[DFT-HSE06] Lu₂Zr₂O₇ pyrochlore: computed band gap = 3.89 eV